Computed values

Formula, Symmetry, System, Method, Substitutional energy [eV]
NbCrN, P4/nmm, "Se substituting for N, 1 in 8", hybrid DFT (HSE06), 4.00
TiNb3B4, Pmm2, "C substituting for B (site 4 of 4), 1 in 16", PET-OMat-S (machine-learned potential), 1.06